ωB97X-D3(BJ) gives gaseous RuOBr4⁻ (doublet, anion of: tetrabromooxoruthenium) a net Hirshfeld charge on the Ru atom of 0.47 e, a net Hirshfeld charge on the O atom of -0.24 e, a least positive bromine partial atomic charge (Hirshfeld) of -0.37 e, a most positive Hirshfeld charge on a single Br atom of -0.24 e, a Hirshfeld spin population ρ_spin(Ru) of 0.57 and a Hirshfeld spin population ρ_spin(O) of 0.39.
ωB97X-D3(BJ) gives gaseous RuS⁺ (sextet, cation of: ruthenium monosulfide) (remark: a ground state's spin is unsure) a net Hirshfeld charge on the Ru atom of 0.89 e, a net Hirshfeld charge on the S atom of 0.11 e, a Hirshfeld spin population ρ_spin(Ru) of 3.58 and a Hirshfeld spin population ρ_spin(S) of 1.42.